Simulation summary

SnNb₂O₆ (R3m) by r2SCAN -> rate of change of the band gap with pressure -54.7 meV/GPa, calculated band-gap deformation potential dE_g/d ln V 3.37 eV, calculated direct band gap deformation potential ∂Eg,dir/∂ln V 3.17 eV, inverse volume compressibility 61.6 GPa
Pb₆B₁₀O₂₁ (P1̄) by r2SCAN -> 6s-projected electron count per Pb site in the occupied bands 1.8, centre of gravity of the occupied Pb 6s states with respect to the top of the valence band -5.39 eV, 6p-projected electron count per Pb site in the occupied bands 0.9, centre of gravity of the occupied Pb 6p states with respect to the top of the valence band -3.11 eV, 2p-projected electron count per B site in the occupied bands 1.1, centre of gravity of the occupied B 2p states with respect to the top of the valence band -5.62 eV